First-principles data

BaCaTi$_2$O$_6$ [Imm2]; GGA-PBEsol; formation energy -3.21 eV per atom
Nb3AlC2 [P63/mmc]; PET-OMAD-S (machine-learned potential); formation energy -0.60 eV per atom
TaSiC2 [P63mc]; MACE-MPA-0 (machine-learned potential); formation energy 0.04 eV per atom
Au2In [I4/mmm]; LAK; formation energy -0.17 eV per atom
MgCoO2 [P3m1]; GGA-PBEsol; formation energy -1.65 eV per atom
LiAu$_2$H$_6$ [P321]; r²SCAN (remark: doubtful: it includes the strain energy of another functional's geometry); formation energy 0.11 eV per atom
HfZrTi$_2$Se$_8$ [P2/m]; PET-MAD-S 1.6 (machine-learned potential) (remark: doubtful: it includes the strain energy of another functional's geometry); formation energy -1.41 eV per atom
ZrSSe [P3m1]; rev-vdW-DF2; formation energy -1.54 eV per atom
Ti$_3$ZrO$_8$ [I$\bar{4}$2m]; MACE-MPA-0 (machine-learned potential); formation energy -3.17 eV per atom
Sc$_2$CS [R3m]; GGA-PBEsol; formation energy -0.85 eV per atom
lanthanum lutetium oxide (LaLuO$_3$) [P2$_1$/m]; MACE-MPA-0 (machine-learned potential); formation energy -3.65 eV per atom
L10 NiFe, initially P4/mmm; r²SCAN (remark: doubtful: it includes the strain energy of another functional's geometry); formation energy -0.10 eV per atom
B1 Ca1 Mn1 O4 [Ccc2, No. 37]; PBE+U; formation energy -2.68 eV per atom
cinnabar cadmium telluride; optB86b-vdW (remark: doubtful: it includes the strain energy of another functional's geometry); formation energy -0.30 eV per atom [expt.: CdTe (cubic, F-43m): formation enthalpy = -100.8 kJ/mol (298 K)]
Na$_2$NI [P$\bar{6}$m2]; GGA-PBEsol; formation energy -0.62 eV per atom
KEuSb3 [Fddd]; PBE+U; formation energy -0.54 eV per atom